| compound | symmetry | functional | inverse range of the screening [Å⁻¹] |
|---|---|---|---|
| CaSn(PO4)2 | No. 12 | a fit to the RPA's screening (on r2SCAN's bands) | 1.42 |
| GeSi3C4 | P63mc | a fit to the RPA's screening (on r2SCAN's bands) | 1.42 |
| Al3BN4 | No. 31 | a fit to the RPA's screening (on r2SCAN's bands) | 1.44 |
| ordered W6PoSe5.5S5.5 | No. 143 | a fit to the RPA's screening (on r2SCAN's bands) | 1.33 |
| ordered Hg0.25Zn0.75Te | No. 31 | a fit to the RPA's screening (on r2SCAN's bands) | 1.16 |
| BeGe3N3F5 | No. 162 | a fit to the RPA's screening (on r2SCAN's bands) | 1.29 |
| Tl2CS3 | No. 15 | a fit to the RPA's screening (on r2SCAN's bands) | 1.21 |
| RbKAgSeCl | Cmc21 | a fit to the RPA's screening (on r2SCAN's bands) | 1.14 |
| Bi6O8S | R-3 | a fit to the RPA's screening (on r2SCAN's bands) | 1.25 |
| HgZnIn2Ga2Sn2As2P6 | P1 | a fit to the RPA's screening (on r2SCAN's bands) | 1.20 |
| V2W8Mo2O35 | No. 2 | a fit to the RPA's screening (on r2SCAN's bands) | 1.27 |
| InSe2 | C2/m | a fit to the RPA's screening (on r2SCAN's bands) | 1.20 |
| LuCuSe2 | Pnma | a fit to the RPA's screening (on r2SCAN's bands) | 1.28 |
| AcWN3 | No. 161 | a fit to the RPA's screening (on r2SCAN's bands) | 1.47 |
| BeAl2O4 | Pnma | a fit to the RPA's screening (on r2SCAN's bands) | 1.50 |
| Cd3AsI3 | Cmc21 | a fit to the RPA's screening (on r2SCAN's bands) | 1.12 |